ruthenium monoaluminide [Pm3̄m, no. 221], randomly distributed substitutional Ni on Ru sites, concentration 6% on the ruthenium sublattice, 2.8 per 100 sites overall, frozen ions, orientationally averaged by r²SCAN + Kubo-Greenwood on PBEsol geometries -> residual resistivity 6.0 μΩ cm, residual resistivity per defect concentration 2.1 μΩ cm per % of sites
elemental rhodium [Fm3̄m, no. 225], randomly distributed substitutional Nb on Rh sites, defect-to-lattice-site ratio 12.0:100, frozen ions, orientationally averaged by LDA + Kubo-Greenwood on PBEsol geometries -> residual resistivity 32.0 μΩ cm, residual resistivity per defect concentration 2.7 μΩ cm per % of sites
CuAl2 [I4/mcm], randomly placed Nb atoms on Al sites, 6.2 per 100 lattice sites, or 9% of the Al sites, atoms at rest, averaged over directions by r²SCAN + Kubo-Greenwood on PBEsol geometries -> residual resistivity 83.9 μΩ cm, residual resistivity per defect concentration 14 μΩ cm per % of sites
wolfram [Im3̄m, no. 229], randomly distributed substitutional Rh on W sites, defect-to-lattice-site ratio 12.0:100, frozen ions, orientationally averaged by PBEsol + Kubo-Greenwood -> residual resistivity 53.7 μΩ cm, residual resistivity per defect concentration 4.5 μΩ cm per % of sites
Cu₂Al₃ [P3̄m1, no. 164], randomly distributed substitutional Al on Cu sites, concentration 15% on the copper sublattice, 6.0 per 100 sites overall, frozen ions, orientationally averaged by LDA + Kubo-Greenwood on PBEsol geometries (remark: a cell changed shape, which a film might not allow; it may no longer have this structure) -> residual resistivity 26.2 μΩ cm, residual resistivity per defect concentration 4.4 μΩ cm per % of sites
MoSi2 [I4/mmm], antisite disorder, long-range order parameter 0.76, where 1 is ordered and 0 random, begun with parallel moments, atoms at rest, averaged over directions, two spin channels in parallel by r²SCAN + Kubo-Greenwood on PBEsol geometries (remark: not checked against measurements; the true value may be far higher, owing to localization; the host has few or slow carriers, so it may be off severalfold; run without spin, though such a defect may be magnetic; this functional tends to overestimate metals' moments; relaxed without spin) -> residual resistivity 435 μΩ cm
nickel monosilicide [Pnma, no. 62], randomly distributed substitutional Mo on Ni sites, concentration 12% on the nickel sublattice, 6.2 per 100 sites overall, frozen ions, orientationally averaged by PBEsol + Kubo-Greenwood (remark: a cell changed shape, which a film might not allow) -> residual resistivity 160 μΩ cm, residual resistivity per defect concentration 26 μΩ cm per % of sites
dicobalt silicide [Pnma, no. 62], atomic site-swapping disorder, LRO parameter S = 0.91 (S = 1 ordered, S = 0 random), ferromagnetic starting moments, static lattice, direction-averaged, two-current model with spin channels in parallel by LDA + Kubo-Greenwood on PBEsol geometries (remark: not checked against measurements; may be somewhat high, as the method gives the perfect crystal a resistivity too; spin mixing could raise it; unreliable and perhaps mostly an artifact, as the method gives even the perfect crystal a sizable resistivity; the host has few or slow carriers, so it may be off severalfold; any ferromagnetism of this host is weak, and may not be real) -> residual resistivity 133 μΩ cm
zirconium(III) nitride [Fm3̄m, no. 225], randomly distributed substitutional B on N sites, concentration 6% on the nitrogen sublattice, 2.9 per 100 sites overall, frozen ions, orientationally averaged by r²SCAN + Kubo-Greenwood on PBEsol geometries -> residual resistivity 5.0 μΩ cm, residual resistivity per defect concentration 1.7 μΩ cm per % of sites
titanium(III) nitride [Fm3̄m, no. 225], randomly distributed substitutional F on N sites, concentration 24% on the nitrogen sublattice, 12.0 per 100 sites overall, frozen ions, orientationally averaged by r²SCAN + Kubo-Greenwood on PBEsol geometries -> residual resistivity 111 μΩ cm, residual resistivity per defect concentration 9.2 μΩ cm per % of sites
elemental ruthenium [P6₃/mmc, no. 194], randomly distributed substitutional Mn on Ru sites, 3.1 per 100 host sites, ferromagnetic initial configuration, static lattice, directionally averaged, two-current model by LDA + Kubo-Greenwood on PBEsol geometries (remark: the extrapolation to zero broadening is over 20% unsure; spin mixing could raise it; may be somewhat high, as the method gives the perfect crystal a resistivity too; functionals differ widely on it) -> residual resistivity 0.85 μΩ cm, residual resistivity per defect concentration 0.27 μΩ cm per % of sites
elemental tantalum [Im3̄m, no. 229], randomly distributed substitutional Cu on Ta sites, defect-to-lattice-site ratio 3.0:100, frozen ions, orientationally averaged by r²SCAN + Kubo-Greenwood on PBEsol geometries -> residual resistivity 13.5 μΩ cm, residual resistivity per defect concentration 4.5 μΩ cm per % of sites
molybdenum [Im3̄m, no. 229], randomly distributed substitutional Ir on Mo sites, defect-to-lattice-site ratio 3.0:100, frozen ions, orientationally averaged by r²SCAN + Kubo-Greenwood on PBEsol geometries -> residual resistivity 12.4 μΩ cm, residual resistivity per defect concentration 4.1 μΩ cm per % of sites
TiSi2 [Fddd], randomly placed Cr atoms on Ti sites, 11.9 per 100 lattice sites, or 36% of the Ti sites, begun with parallel moments, atoms at rest, averaged over directions, two spin channels in parallel by PBEsol + Kubo-Greenwood (remark: spin mixing could raise it) -> residual resistivity 151 μΩ cm, residual resistivity per defect concentration 13 μΩ cm per % of sites
nickel monoaluminide [Pm3̄m, no. 221], randomly distributed substitutional Ta on Al sites, defects on 2.8 out of 100 sites in the crystal or 6% of aluminum positions, ferromagnetic start, no atomic motion, orientational average, majority and minority spins conducting in parallel by PBEsol + Kubo-Greenwood -> residual resistivity 30.7 μΩ cm, residual resistivity per defect concentration 11 μΩ cm per % of sites
rhodium monosilicide [Pnma, no. 62], randomly distributed substitutional N on Rh sites, concentration 12% on the rhodium sublattice, 6.0 per 100 sites overall, frozen ions, orientationally averaged by r²SCAN + Kubo-Greenwood on PBEsol geometries (remark: the true value may be far higher, owing to localization; the host has few or slow carriers, so it may be off severalfold; many defects may have changed form on relaxing) -> residual resistivity 303 μΩ cm, residual resistivity per defect concentration 50 μΩ cm per % of sites
RhAl [Pm-3m], randomly placed W atoms on Rh sites, 2.8 per 100 lattice sites, or 6% of the Rh sites, atoms at rest, averaged over directions by LDA + Kubo-Greenwood on PBEsol geometries (remark: the extrapolation to zero broadening is over 20% unsure) -> residual resistivity 67.3 μΩ cm, residual resistivity per defect concentration 24 μΩ cm per % of sites
Zr₄Al₃ [P6/mmm, no. 191], randomly distributed substitutional Al on Zr sites, concentration 11% on the zirconium sublattice, 6.2 per 100 sites overall, frozen ions, orientationally averaged by LDA + Kubo-Greenwood on PBEsol geometries -> residual resistivity 104 μΩ cm, residual resistivity per defect concentration 17 μΩ cm per % of sites
titanium monosilicide [Pnma, no. 62], randomly distributed substitutional F on Si sites, concentration 12% on the silicon sublattice, 6.2 per 100 sites overall, frozen ions, orientationally averaged by LDA + Kubo-Greenwood on PBEsol geometries (remark: may be somewhat high, as the method gives the perfect crystal a resistivity too; the host has few or slow carriers, so it may be off severalfold; many defects may have changed form on relaxing) -> residual resistivity 197 μΩ cm, residual resistivity per defect concentration 32 μΩ cm per % of sites
Al [Fm-3m], randomly placed Cu atoms on Al sites, 12.0 per 100 lattice sites, atoms at rest, averaged over directions by LDA + Kubo-Greenwood on PBEsol geometries -> residual resistivity 6.3 μΩ cm, residual resistivity per defect concentration 0.52 μΩ cm per % of sites
IrAl [Pm3̄m, no. 221], randomly distributed substitutional Si on Al sites, concentration 12% on the aluminum sublattice, 6.1 per 100 sites overall, frozen ions, orientationally averaged by r²SCAN + Kubo-Greenwood on PBEsol geometries (remark: the extrapolation to zero broadening is over 20% unsure; unreliable and perhaps mostly an artifact, as the method gives even the perfect crystal a sizable resistivity; a cell changed shape, which a film might not allow) -> residual resistivity 4.5 μΩ cm, residual resistivity per defect concentration 0.73 μΩ cm per % of sites
amorphous phase of Ti₇₂W₁₈N₁₀, static configuration from a melt quench by r²SCAN + Kubo-Greenwood on PBEsol geometries (remark: this method missed its lab check on glasses; a learned potential made the glass) -> residual resistivity 166 μΩ cm